[r²SCAN] crystalline InGaZnO4 (R3m) at a substitutional Re doping level of 1.4×10²¹/cm³ (In-site fraction 11.1%), Ga and Zn ordered into separate layers, periodic impurities in the neutral charge state, lattice vectors from r2SCAN before doping, SOC off (remark: not checked against measurements): band centre of the minority-spin Re d states in the conduction band above the VBM = 3.43 eV, bottom of the minority-spin Re d level in the conduction band above the valence band edge = 3.33 eV, E_top(Re d, minority spin, in CB) − E_VBM = 3.49 eV, occupied fraction of the Re d-derived minority-spin level inside the conduction band = 0.0 %, Re weight of the minority-spin Re d level in the CB = 73 %